{"formula": "YSbTeSe", "sg": "R3m", "xc": "PBE", "volume [Å³ per atom]": 30.4}
{"formula": "GeSiCSn", "sg": "Cm", "case": "+1.5% biaxial strain parallel to (001)", "xc": "PBE", "volume [Å³ per atom]": 19.1}